Calculated properties

formula, space group, system, theory, result
TaNbV2N4, Pmm2, +1% biaxial strain in the (001) plane, r2SCAN, calculated bandgap 0.00 eV
NiO, -, "nanosheet, biaxial in-plane strain ε = +2%", PET-OMat-S (machine-learned potential), minimum optical phonon frequency ω_min at the Γ point (imaginary modes negative) 281.8 cm^-1